Na incorporated on the Ga sublattice (Na_Ga) in α-GaN (in the q = -2 charge state) was studied in r2SCAN, where its average Bader charge of 4 N atoms 2.2 Å from the defect center equals -1.65 e and its average Bader charge of 11 Ga atoms 3.2 Å from the defect center equals 1.61 e. An N atom (in C6H18HfN3; bonded to 2 C and Hf, and to La of the surface) of the adsorbed product of the step Hf(NMe2)4 → Hf(NMe2)3* + NMe2* on bare h-La2O3(0001) (at a coverage of 0.83/nm²) was studied in r²SCAN on r²SCAN+rVV10 geometries (remark: the product may have lower forms), where its ground-state partial charge on N from Bader analysis equals -1.30 e. Within r2SCAN, a B monovacancy (V_B) in h-BN (at the measured lattice, charge -3, atom: N with 3 B at 1.42 to 1.66 Å, 1.9 Å from the defect) is found to have a ground-state q_Bader(N) of -2.18 e and a defect-induced change in the Bader charge on nitrogen of 0.04 e. Within r²SCAN on r²SCAN+rVV10 geometries, an N atom (in C8H24N4Ta; bonded to 2 C and Ta) of the adsorbed product of the step Ta(NMe2)5 → Ta(NMe2)4* + NMe2* on clean Mo(110) (at a coverage of 0.89/nm²) (remark: the product may have lower forms; the hole is probably overscreened in this small cell; a charge-transfer final state, so the main line may lie higher) is found to have a net Bader charge of the core-ionized nitrogen atom, core-hole charge included of -1.18 e and a ΔN_Bader of the adsorbate (core-hole state minus ground state, overestimates charge transfer) of 0.88. Within r²SCAN on r²SCAN+rVV10 geometries, an N atom (in C5H5N; bonded to 2 C, and to Si of the surface) of reacted pyridine (inserted into a surface Si-Si bond) on Si(100)-(2×1), with one F on each dimer atom (coverage 0.85 per nm²) (remark: other products may be lower) is found to have a ground-state partial charge on N from Bader analysis of -1.59 e, a net Bader charge of the core-ionized nitrogen atom, core-hole charge included of -1.36 e and a ΔN_Bader of the adsorbate (core-hole state minus ground state, overestimates charge transfer) of 0.37. A surface N atom (bonded to 3 Al, and to Al of the adsorbate; 1.6 Å below the adsorbate-free surface's top heavy atom) beside the adsorbed product of the step N-H* + N-AlMe2* → (N)2AlMe* + CH4 (earlier: AlMe3 monomer binds at N-H and loses Me as CH4) on AlN(10-10), with one NH2 on each top Al and one H on each top N (coverage 1.08 per nm²) was studied in r²SCAN on r²SCAN+rVV10 geometries (remark: the product may have lower forms), where its ground-state partial charge on N from Bader analysis equals -2.40 e and its net Bader charge of the core-ionized nitrogen atom, core-hole charge included equals -1.77 e. Within r2SCAN, a C interstitial defect (C_i) in beta-Si3N4 (charge +4, atom: N with 1 C at 1.33 Å and 2 Si at 1.77 Å, 1.3 Å from the defect) is found to have a ground-state q_Bader(N) of -1.80 e and a defect-induced change in the Bader charge on nitrogen of 0.51 e. An N atom (in C8H25N4Zr; bonded to 2 C and Zr; one of 2 alike) of reacted Zr(NMe2)4 (turned into C8H25N4Zr (with H from the slab, on Hf and O)) on amorphous HfO2 with 6.7 OH per nm² (coverage 0.84 per nm²) was studied in r²SCAN on r²SCAN+rVV10 geometries (remark: one small patch, and a learned potential made the glass; other products may be lower), where its ground-state partial charge on N from Bader analysis equals -1.29 e, its net Bader charge of the core-ionized nitrogen atom, core-hole charge included equals -1.21 e, its ΔN_Bader of the adsorbate (core-hole state minus ground state, overestimates charge transfer) equals 0.16 and its initial-state ΔBE(N 1s) range across like atoms (max − min) equals 0.08 eV. Interstitial N in NiAl (Pm-3m) (most stable site, N next to 2 Ni and 4 Al) was studied in r2SCAN, where its Bader charge on N equals -2.19 e and its V_Bader(N) equals 11.5 Å^3. Within r²SCAN on r²SCAN+rVV10 geometries, an N atom (in C11H25HfN3; bonded to 2 C and Hf) of reacted HfCp(NMe2)3 (turned into C11H25HfN3 (with H2 from the slab, on O)) on hydroxylated α-quartz SiO2(0001) (9.7 geminal OH/nm²) (at a coverage of 0.70/nm²) (remark: other products may be lower) is found to have a ground-state partial charge on N from Bader analysis of -1.26 e, a net Bader charge of the core-ionized nitrogen atom, core-hole charge included of -1.19 e and a ΔN_Bader of the adsorbate (core-hole state minus ground state, overestimates charge transfer) of 0.13. An N atom (in C6H18N3Ti; bonded to 2 C and Ti) of the adsorbed product of the step Ti(NMe2)4 → Ti(NMe2)3* + NMe2* on clean W(110) (at a coverage of 0.88/nm²) was studied in r²SCAN on r²SCAN+rVV10 geometries (remark: the product may have lower forms), where its ground-state partial charge on N from Bader analysis equals -1.24 e, its net Bader charge of the core-ionized nitrogen atom, core-hole charge included equals -1.18 e and its ΔN_Bader of the adsorbate (core-hole state minus ground state, overestimates charge transfer) equals 0.75. Within r²SCAN on r²SCAN+rVV10 geometries, an N atom (bonded to 3 C and In) of gaseous (3-dimethylaminopropyl)dimethylindium (InMe2(dmp)) (molecule in isolation) is found to have a ground-state partial charge on N from Bader analysis of -1.15 e and a net Bader charge of the core-ionized nitrogen atom, core-hole charge included of -1.15 e. Within r²SCAN on r²SCAN+rVV10 geometries, an N atom (bonded to 2 C and Zr, and to Ga of the surface; N-C 1.47 to 1.48 Å, N-Zr 2.26 Å, N-surface Ga 2.07 Å) of intact adsorbed ZrCp(NMe2)3 on amorphous InGaZnO4 bearing 6.9 OH groups per square nanometer (at a coverage of 0.86/nm²) (remark: one small patch, and a learned potential made the glass; the surface is metastable, as it has a lower form; at best metastable, as a reacted form is lower) is found to have a ground-state partial charge on N from Bader analysis of -1.28 e, a net Bader charge of the core-ionized nitrogen atom, core-hole charge included of -1.21 e and a ΔN_Bader of the adsorbate (core-hole state minus ground state, overestimates charge transfer) of 0.23. one additional N atom incorporated in an amorphous Ta4N5 matrix (in one cell, at the highest saddle of the easiest endless path, with nearby atoms N 1.39, Ta 2.03, Ta 2.07, Ta 2.41 Å away) was studied in r2SCAN (remark: a learned potential made the glass), where its N Bader charge equals -1.01 e, its est. partial vol. of N equals 6.5 Å^3 and its max. displacement u_max of the host atoms (reached by N) equals 0.43 Å. Within r²SCAN on r²SCAN+rVV10 geometries, an N atom (in C2H7N, which has no bond to the surface; bonded to H and 2 C) of reacted Sn(NMe2)4 (split into C6H20N3Sn (with H2 from the slab, with no bond to the surface) and C2H7N (with H from the slab, with no bond to the surface)) on (111)-oriented TiN with O on every N site of the next growth layer and H attached to one of every three such O atoms (at a coverage of 1.08/nm²) (remark: an idealized termination; other products may be lower) is found to have a ground-state partial charge on N from Bader analysis of -1.18 e. A pair made of N incorporated on the As sublattice and a H interstitial defect (N_As–H_i) in cubic GaAs (charge +1, atom: N with 1 H at 1.03 Å and 3 Ga at 2.07 Å, part of the defect) was studied in r2SCAN, where its ground-state q_Bader(N) equals -1.28 e. Within r²SCAN on r²SCAN+rVV10 geometries, an N atom (in C2CoNO3; bonded to O and Co) of reacted Co(CO)3(NO) (split into C2CoNO3 (on Co and Si) and CO (on Co)) on adsorbate-free (111) surface of CoSi2 with Si/Co/Si as its top three atomic layers (at a coverage of 0.91/nm²) (remark: other products may be lower) is found to have a ground-state partial charge on N from Bader analysis of 0.25 e, a net Bader charge of the core-ionized nitrogen atom, core-hole charge included of -0.33 e and a ΔN_Bader of the adsorbate (core-hole state minus ground state, overestimates charge transfer) of 0.96. An N atom (bonded to 2 H and C; N-C 1.47 Å) of gaseous ethylenediamine (molecule in isolation) was studied in r²SCAN on r²SCAN+rVV10 geometries, where its ground-state partial charge on N from Bader analysis equals -1.18 e and its net Bader charge of the core-ionized nitrogen atom, core-hole charge included equals -1.20 e. Within r2SCAN, a pair made of C on a lattice site and N on a lattice site (C_Ge–N_Ge) in diamond-cubic Ge (Fd-3m) (at the measured lattice, charge -3, atom: N with 1 C at 1.24 Å and 1 Ge at 1.87 Å, part of the defect) is found to have a ground-state q_Bader(N) of -1.44 e. An N atom (bonded to O, and to Ru of the surface) of intact adsorbed NO on clean (110)-oriented RuAl surface (at a coverage of 1.00/nm²) was studied in r²SCAN on r²SCAN+rVV10 geometries (remark: at best metastable, as a reacted form is lower), where its ground-state partial charge on N from Bader analysis equals 0.15 e, its net Bader charge of the core-ionized nitrogen atom, core-hole charge included equals -0.35 e and its ΔN_Bader of the adsorbate (core-hole state minus ground state, overestimates charge transfer) equals 1.09. Within r2SCAN, an N atom (bonded to 5 Ti at 2.03 to 2.11 Å; in the electrode's outer plane) in a stack of TiN(001)/monoclinic HfO2(010)/TiN(001) capacitor (remark: one small model of the interface; the stack has a lower, rebuilt form) is found to have a Bader partial charge q of nitrogen (ground state) of -1.70 e. Within r²SCAN on r²SCAN+rVV10 geometries, an N atom (bonded to 2 C and Si; one of 2 alike) of intact adsorbed SiH(NMe2)3 on clean NiSi(010) slab (Miller indices referred to the Pnma cell with b shortest) (at a coverage of 0.89/nm²) (remark: the thin slab distorts; the surface is metastable, as it has a lower form; at best metastable, as a reacted form is lower; the hole is probably overscreened in this small cell) is found to have a net Bader charge of the core-ionized nitrogen atom, core-hole charge included of -1.32 e and a ΔN_Bader of the adsorbate (core-hole state minus ground state, overestimates charge transfer) of 0.50. An N atom (in C9H24HfN3; bonded to 2 C and Hf) of the adsorbed product of the step Hf(NEtMe)4 → Hf(NEtMe)3* + NEtMe* on clean m-ZrO2(-111) (at a coverage of 0.75/nm²) was studied in r²SCAN on r²SCAN+rVV10 geometries (remark: the product may have lower forms), where its ground-state partial charge on N from Bader analysis equals -1.30 e, its net Bader charge of the core-ionized nitrogen atom, core-hole charge included equals -1.20 e and its ΔN_Bader of the adsorbate (core-hole state minus ground state, overestimates charge transfer) equals 0.23. An N atom (bonded to 2 H and N; donating an H bond to O) of intact adsorbed N2H4 on O(2×2)/Ru(0001) surface with hcp-site O at 1/4 ML coverage (at a coverage of 0.99/nm²) was studied in r²SCAN on r²SCAN+rVV10 geometries, where its ground-state partial charge on N from Bader analysis equals -0.78 e, its net Bader charge of the core-ionized nitrogen atom, core-hole charge included equals -0.96 e and its ΔN_Bader of the adsorbate (core-hole state minus ground state, overestimates charge transfer) equals 0.45. A pair made of C incorporated on the N sublattice and an O monovacancy (C_N–V_O) in sinoite (Si2N2O) (in the q = -1 charge state) was studied in r2SCAN, where its QTAIM charge of a single N atom 3.0 Å away from the defect centre equals -2.31 e, its QTAIM charge of a single N atom 3.2 Å away from the defect centre equals -2.31 e, its QTAIM charge of a single N atom 3.4 Å away from the defect centre equals -2.31 e, its average Bader charge of 2 N atoms 3.5 Å from the defect center equals -2.30 e, its average Bader charge of 2 N atoms 3.8 Å from the defect center equals -2.30 e and its QTAIM charge of a single O atom 3.9 Å away from the defect centre equals -1.65 e.